ωB97X-D3(BJ) gives the pre-reaction complex of the gas-phase protonolysis Sn(N(CH3)2)4 + HCOOH → Sn(N(CH3)2)3(HCOO) + HN(CH3)2 (singlet spin state) a r(Sn–N) of the scissile bond of 2.06 angstrom, a Mayer bond order for the tin–nitrogen bond that undergoes cleavage in the reaction of 0.73, a r(H–O) of the scissile bond of 1.04 angstrom, a Mayer bond order for the hydrogen–oxygen bond that undergoes cleavage in the reaction of 0.81, a r(Sn–O) for the bond made in the reaction of 3.76 angstrom and a Sn-O Mayer bond order (bond formed by the reaction) of 0.03.
ωB97X-D3(BJ) predicts that the isolated-molecule (gas-phase) reaction Sn(N(CH3)2)4 + CH3OH → Sn(N(CH3)2)3(CH3O) + HN(CH3)2 has a length of the first reactant's tin–nitrogen bond undergoing reaction of 2.01 angstrom, a Mayer bond order of the first reactant's reacting tin–nitrogen bond of 0.87, a Sn Hirshfeld charge (first reactant) of 0.66 e, a d(H–O) of the reacting bond in the second reactant of 0.96 angstrom and a Mayer bond order in reactant 2 of the H–O bond involved in the reaction of 0.98.
B3LYP-D4/C-PCM gives the earliest transition state on the aqueous H3PO4 reaction path that cleaves the Sn-N bond of the oxidised Sn nitride surface cluster Sn(OH)3-NHSn(OH)3 (3 further explicit waters, etchant at 1 mol/L, a path on which the metal first binds the new group; at this point: Sn-O forms and H transfer) a Sn–N distance to the leaving group of 2.125 angstrom, a magnitude of the imaginary vibrational frequency of 54 cm⁻¹, a forming Sn–O bond distance of 2.870 angstrom and an attack angle relative to the bond to the leaving group of 76 °.